First-principles data

HSE run on AgHg2BSe4 (I-4), (100) surface, 14.4 Å film finished: ionization potential = 6.0 eV
LDA run on RbCaCl3 (rubidium calcium trichloride) (P4/mbm), (101)-oriented surface, slab thickness = 8.7 Å finished: ionization potential = 7.3 eV
HSEsol run on Rb2TeBr6 (rubidium hexabromotellurate(IV)) (I4/m), (101)-oriented surface, slab thickness = 6.2 Å finished: ionization potential = 6.7 eV
LDA run on (001) SrReF6 surface (Fm-3m), slab thickness = 13.0 Å finished: ionization potential = 4.8 eV
r²SCAN run on WMoSeTe3, S_Te center (site 1 of 3) in a sheet, 1/18 substitution (remark: doubtful) finished: ionization potential = 5.2 eV
HSE run on (100) Hg2ZnS3 surface (Cmc21), slab thickness = 18.1 Å finished: ionization potential = 6.3 eV
N12-SX run on CdO (cadmium monoxide) (I4/mcm), (101)-oriented surface, slab thickness = 8.0 Å finished: ionization potential = 5.9 eV
vdW-DF2 run on (010) BaLaAgS3 surface (P21/m), slab thickness = 4.2 Å finished: ionization potential = 4.7 eV
TASK run on (11-20) MgCdZnSe3 surface (P3m1), slab thickness = 8.3 Å finished: ionization potential = 6.2 eV
HISS run on (11-20) SrHfP2 surface (R3m), slab thickness = 9.6 Å finished: ionization potential = 3.7 eV
TASK run on (11-20) RbIrTe2 surface (R-3m), slab thickness = 10.3 Å finished: ionization potential = 3.0 eV
optB88-vdW run on AgAlS2 (Pna21), (100) surface, 16.4 Å film finished: ionization potential = 6.1 eV